Simulation summary

Crystal, Case, Theory, Remark, Initial-state O 1s core-level binding energy shift relative to the O average in the defect-free film [eV], Initial-state oxygen 1s core-electron binding energy minus that of the same atom without the defect [eV]
amorphous InGaZnO4 of low density (4.75 g/cm³), "O atom (bonded to 2 In and 2 Zn; 2.68 Å from the defect) at an O vacancy (charge 0; the missing O was bonded to 3 In and 1 Ga; nearest metals In at 2.0 Å, Ga at 2.0 Å, In at 2.2 Å, In at 2.5 Å and Zn at 3.5 Å)", DFT (r2SCAN), not checked against measurements; a learned potential made the glass; with the core hole its sign may differ, 0.31, 0.06